According to r2SCAN, CuZn2GaS4 [I-4] (remark: without LO-TO splitting) has a maximum zone-center phonon frequency (no LO-TO splitting) of 359 1/cm.